Calculated properties

Q: What does DFT (r2SCAN) give for Cs2TlInCl4 (P2/m)?
A: The mean electron mass is 0.51 electron masses.

Q: What does DFT (r2SCAN) give for RbAgNa2SeS (#44)?
A: The mean electron mass is 0.19 electron masses.

Task: estimate the TASK result for LiAlS2 (#164).
Answer: mean electron mass 0.46 electron masses

Task: estimate the HISS+SOC result for In4Ge2TeS (#82).
Answer: mean electron mass 0.05 electron masses